Calculated properties

Q: What does r²SCAN+rVV10 give for AsPO4 [R3]?
A: The density is 3.44 g/cc, the decomposition energy ΔE_d (compound minus competing phases) is 59 meV atom⁻¹ and the atomization energy per atom is 4.83 eV/atom.

Q: What does r²SCAN give for PbPtO2 [Imma]?
A: The net spin moment is 0.00 μB/atom.